{"compound": "the reaction AlH3(N(CH3)3)* → AlH3* + N(CH3)3* on Ir(111) precovered with 3.1 acac per nm²", "system": "1.61 nm² cell, acac: acetylacetonate", "method": "optB88-vdW//rev-vdW-DF2", "remark": "the same calculation in rev-vdW-DF2 missed its lab check on clean surfaces' barriers; the layer has a lower arrangement that the search missed; the barrier may be far too high, as the path may not begin at the reactant's lowest pose; the layer rearranges into a higher form than its reference, and a lower one may exist; the search may have missed a lower arrangement of the layer; only an estimate, as no saddle converged; the clean surface's cell may differ in width; the clean surface's value is doubtful", "change in transition-state energy from the clean surface, with both energies relative to the gas [eV]": 0.69}
{"compound": "reaction Ru(Me-amd)2(CO)2* → Ru(CH3NC(CH3)NCH2)(Me-amd)(CO)2* + H* on Ru(0001) precovered with 3.8 NH per nm²", "system": "1.59 nm² cell, Me-amd: N,N'-dimethylacetamidinate", "method": "optB88-vdW//rev-vdW-DF2", "remark": "the same calculation in rev-vdW-DF2 missed its lab check on clean surfaces' barriers; the clean surface was searched harder than the layer", "change in transition-state energy from the clean surface, with both energies relative to the gas [eV]": 1.07}